Calculated properties

Rb6As2TeSe3S4 (P-1, no. 2), (010) surface plane by r²SCAN -> surface energy 0.2 J/m2
Mg2CoRh5B2 (P4/mbm, no. 127), (310) surface plane by r²SCAN -> surface energy 2.1 J/m2
cadmium tin arsenide (Pna21, no. 33), (210) surface plane by r²SCAN+rVV10 -> surface energy 0.7 J/m2
BaNdAgTe3 (Cmcm, no. 63), (130) surface plane by r²SCAN+rVV10 -> surface energy 0.5 J/m2